Simulation summary

compound; symmetry; case; functional; lowest optical phonon at the zone centre (negative if imaginary) [cm⁻¹]
RbBrF6; R-3m; +3% biaxial strain in the (10-10) plane, other dimensions held; HSE06 hybrid DFT; 17.78
Cu6TeSe6; No. 166; -; SevenNet-l3i5 (machine-learned potential); 28.55
Li5AgCu4; No. 65; -; DFT (PBEsol); 59.79
WC-type MoP; -; +2% biaxial strain in (11-20), no Poisson relaxation; PET-OMat-S (machine-learned potential); 331.1